First-principles data

α-V2O5 [Pmmn] by r²SCAN+rVV10 → average binding energy of interstitial Li 3.16 eV atom⁻¹, volume expansion upon Li insertion 9.9 %, average Li intercalation voltage 3.16 V, energy above competing phases after full Li insertion 42 meV/atom, incorporated Li content x (atoms/f.u.) 1